First-principles data

We ran RPBE on rescaled r2SCAN geometries on diffusion of interstitial He in tungsten disilicide (WSi2) (I4/mmm) (remark: not checked against measurements) and found that its energy barrier to diffusion parallel to the (001) plane uncorrected for zero-point vibrations is 0.62 eV and its migration energy Em within the (001) plane including r2SCAN ZPE is 0.55 eV.

We ran PBEsol on rescaled r2SCAN geometries on diffusion of interstitial I in tantalum nitride (TaN) (P-6m2) (at rest I takes a site of N and pushes that atom out) (remark: not checked against measurements; the small cell strains the interstitial, raising its energy; the small cell strains the saddle, raising its energy; a lower path may have been missed) and found that its energy barrier to diffusion parallel to the (001) plane uncorrected for zero-point vibrations is 5.39 eV and its migration energy Em within the (001) plane including r2SCAN ZPE is 5.37 eV.